Simulation summary

## mullite-type Al5O9B
DFT-r2SCAN results
bulk over shear modulus: 2.07
longitudinal sound speed: 9.88 km/s
transverse sound speed: 5.36 km/s
mean sound speed: 5.98 km/s
Debye temperature: 802 K
minimum lattice thermal conductivity: 2.3 W/(m K)

## Pt6Ge2Si (P-62m, No. 189)
DFT-r2SCAN results
remark: metallic, and in good metals electrons carry most of the heat
bulk over shear modulus: 5.00
longitudinal sound speed: 3.97 km/s
transverse sound speed: 1.58 km/s
mean sound speed: 1.79 km/s
Debye temperature: 215 K
minimum lattice thermal conductivity: 0.65 W/(m K)

## barium palladium silicide BaPd5Si2 (Immm, No. 71)
DFT-r2SCAN results
remark: metallic, and in good metals electrons carry most of the heat
bulk over shear modulus: 2.38
longitudinal sound speed: 4.22 km/s
transverse sound speed: 2.19 km/s
mean sound speed: 2.45 km/s
Debye temperature: 278 K
minimum lattice thermal conductivity: 0.69 W/(m K)

## La-Y-In compound LaYIn3 (Cmcm, No. 63)
DFT-r2SCAN results
remark: metallic, and in good metals electrons carry most of the heat
bulk over shear modulus: 1.82
longitudinal sound speed: 3.79 km/s
transverse sound speed: 2.13 km/s
mean sound speed: 2.38 km/s
Debye temperature: 233 K
minimum lattice thermal conductivity: 0.49 W/(m K)

## MnHf(SO4)3 (R3c)
r2SCAN+U results
bulk over shear modulus: 2.89
longitudinal sound speed: 5.38 km/s
transverse sound speed: 2.62 km/s
mean sound speed: 2.94 km/s
Debye temperature: 354 K
minimum lattice thermal conductivity: 0.96 W/(m K)

## iridium platinum silicide IrPt3Si4 (Pm, No. 6)
DFT-r2SCAN results
remark: metallic, and in good metals electrons carry most of the heat
bulk over shear modulus: 2.30
longitudinal sound speed: 5.10 km/s
transverse sound speed: 2.68 km/s
mean sound speed: 2.99 km/s
Debye temperature: 363 K
minimum lattice thermal conductivity: 0.96 W/(m K)

## Sr-In-Ga compound Sr4In3Ga (Pmm2, No. 25)
DFT-r2SCAN results
remark: metallic, and in good metals electrons carry most of the heat
bulk over shear modulus: 1.51
longitudinal sound speed: 3.45 km/s
transverse sound speed: 2.04 km/s
mean sound speed: 2.26 km/s
Debye temperature: 207 K
minimum lattice thermal conductivity: 0.40 W/(m K)

## Nb3Ca13Si8O36 (P1, No. 1)
DFT-r2SCAN results
bulk over shear modulus: 1.89
longitudinal sound speed: 7.14 km/s
transverse sound speed: 3.98 km/s
mean sound speed: 4.43 km/s
Debye temperature: 561 K
minimum lattice thermal conductivity: 1.5 W/(m K)